Calculated properties

Crystal; Space group; System; Functional; Remark; Result
CuAu-I ordered In0.5Ga0.5As; No. 115; P–vacancy pair moving on the As sublattice, an ordered alloy, path: the lowest for long-range travel within one plane, charge +1; DFT-HSE06; not checked against measurements; migration barrier 2.55 eV
HfO2 in the monoclinic P21/c phase with cation-site fractions of 6.25% Al and 3.12% Si and a compensating O-site vacancy fraction of 1.56%; -; relaxed lattice parameters and positions (zero stress), one Hf29Al2SiO63 SQS, no configurational averaging; DFT (LDA); not checked against measurements; energy relative to the polar Pca21 phase -31.7 meV per formula unit